First-principles data

GGA-PBE predicts that nitinol (space group Cmcm) (lattice fixed to that of ZrNi) has a density of states within about 0.2 eV of the Fermi level of 0.957 states/eV per atom and a mean Fermi velocity of 2.127 10⁵ m/s.

GGA-PBEsol predicts that Ti2Ag (space group I4/mmm) has a density of states within about 0.2 eV of the Fermi level of 0.746 states/eV per atom, a mean Fermi velocity of 3.175 10⁵ m/s, a shear modulus (Hill average) of 46.50 GPa, a Young's modulus (Hill average) of 124.1 GPa, an elastic constant C11 of 209.7 GPa and an elastic constant C12 of 43.66 GPa.

r²SCAN predicts that NbVHfN<sub>3</sub> (space group I4mm) (remark: not the ground state; doubtful) has a density of states within about 0.2 eV of the Fermi level of 0.518 states/eV per atom.

GGA-PBEsol gives Ga<sub>3</sub>Pt<sub>2</sub> (space group P-3m1) a density of states within about 0.2 eV of the Fermi level of 0.228 states/eV per atom, a shear modulus (Hill average) of 44.98 GPa, a Young's modulus (Hill average) of 122.9 GPa, an elastic constant C11 of 200.2 GPa, an elastic constant C12 of 116.5 GPa and an elastic constant C13 of 130.9 GPa.

PBE+D3 gives β′-ZnAu (uniaxial [111] strain of +0.5%) a density of states within about 0.2 eV of the Fermi level of 0.238 states/eV per atom, a mean Fermi velocity of 15.22 10⁵ m/s, a Drude plasma energy (mean over directions) of 9.409 eV, a Drude plasma energy (in the basal plane) of 9.381 eV, a Drude plasma energy (along c) of 9.465 eV and a resistivity times mean free path, ρλ (mean over directions) of 8.241 10⁻¹⁶ Ω m².

PW91 predicts that VC<sub>2</sub> (space group P6/mmm) (lattice fixed to that of VB<sub>2</sub>) has a density of states within about 0.2 eV of the Fermi level of 0.683 states/eV per atom, a mean Fermi velocity of 5.442 10⁵ m/s and a largest spin moment on one atom of 0.000 μB.

BLYP gives Ti2AlN (space group P63/mmc) (-3% biaxial strain in the (0001) plane, other dimensions held) a density of states within about 0.2 eV of the Fermi level of 0.469 states/eV per atom, an energy relative to the unstrained cell of 28.39 meV/atom and a mean in-plane stress, positive in tension of -11.84 GPa.

LDA predicts that sodium zinc antimonide (space group P4/nmm) has a density of states within about 0.2 eV of the Fermi level of 0.105 states/eV per atom.

WC predicts that Al<sub>2</sub>Zr<sub>4</sub>CN (space group P-3m1) (lattice fixed to that of Ti<sub>4</sub>Al<sub>2</sub>CN) has a density of states within about 0.2 eV of the Fermi level of 0.482 states/eV per atom.

AM05 gives NbTaN (space group P3m1) a density of states within about 0.2 eV of the Fermi level of 0.385 states/eV per atom and a mean Fermi velocity of 6.400 10⁵ m/s.

r²SCAN gives TiMo3 (space group P4/mmm) a density of states within about 0.2 eV of the Fermi level of 0.764 states/eV per atom, a mean Fermi velocity of 5.614 10⁵ m/s, a shear modulus (Hill average) of 70.20 GPa, a Young's modulus (Hill average) of 191.1 GPa, an elastic constant C11 of 316.5 GPa and an elastic constant C12 of 222.3 GPa.

r²SCAN gives ruthenium aluminide (space group P3m1) a density of states within about 0.2 eV of the Fermi level of 0.568 states/eV per atom, a mean Fermi velocity of 3.770 10⁵ m/s, a Drude plasma energy (mean over directions) of 4.156 eV, a Drude plasma energy (in the basal plane) of 4.553 eV, a Drude plasma energy (along c) of 3.216 eV and a resistivity times mean free path, ρλ (mean over directions) of 13.14 10⁻¹⁶ Ω m².